Simulation summary

## Hf2N3Th in P-3m1, trigonal
DFT-r2SCAN results
heat of formation: -1.8 eV/atom

## BiLi3O6Zn2 in C2/m, monoclinic
DFT-HSE06 results
heat of formation: -1.5 eV/atom

## LaPtCu4 in F-43m, (331) surface
DFT-r2SCAN results
surface formation energy: 1.2 J/m²

## Hf2Cu2Ga3 in Cmcm, (150) surface
DFT-r2SCAN results
surface formation energy: 1.8 J/m²

## Eu4ZrN4 in R-3m
DFT-r2SCAN results
volume: 18 Å³/atom

## Bi9Lu6PbTe24 in Cm, monoclinic
r2SCAN+rVV10 results
volume: 34 Å³/atom

## CoMnN7V5 in P3m1, trigonal
DFT-r2SCAN results
mass density: 6.51 g/cm3
energy relative to competing phases: 43 meV per atom
cohesive energy of the solid: 5.64 eV/atom
density of states at the Fermi level: 0.14 per eV per atom

## Mg4Ag11Be in Amm2
DFT-r2SCAN results
bulk modulus B_0: 88 GPa

## Al2MgS2Te2 in R-3m, rhombohedral, beryllium dopant on an aluminum site
the study of a defect (r2SCAN+rVV10, along one configuration coordinate) results
width of the acceptor-related luminescence band at room temperature: 0.34 eV
Huang-Rhys factor of the defect: 7.6

## wadeite-type K2O9Si4
DFT-r2SCAN results
bulk modulus B_0: 101 GPa

## Li8PbHg4Sn3Te16 in Pm
r2SCAN+rVV10 results
volume: 33 Å³/atom

## RuTe2Ti6 in P-62m, hexagonal
DFT-r2SCAN results
volume: 18 Å³/atom